Computed values

Al3NP2 (space group P3m1) by PET-MAD-S 1.6+D3(BJ) (machine-learned potential) (remark: without LO-TO splitting) => highest phonon wavenumber at q = 0 (without LO–TO splitting) 697 1/cm
NbHfB2 (space group No. 38), on the lattice of NbWB2 by r²SCAN => electrical resistivity at 300 K 9.7 micro-ohm cm
ordered Mg0.5Hg0.5GeAs2 (space group No. 82), +2.4% uniaxial strain along [001] by HSE06 => theoretical electronic band gap 0.65 eV
PdIn2 (space group No. 123) by AM05 => lowest optical phonon frequency at Γ (imaginary shown as negative) 69.07 1/cm
RuPtAgAl3 (space group No. 38) by PET-MAD-S 1.6 (machine-learned potential) => formation energy -0.49 eV per atom
Sn3Ge3Se2Te4 (space group Cm), at 4.5 GPa by r2SCAN+rVV10 => lowest optical phonon frequency at Γ (imaginary shown as negative) 48.74 1/cm
ordered Zr0.5Ti0.5AgCuIn (space group No. 115) by r2SCAN+SOC => atomic volume 17.2 Å3/atom
HfAuAl (space group No. 216), -0.5% biaxial strain in the (001) plane by DD-r2SCANH => theoretical smallest direct gap 1.139 eV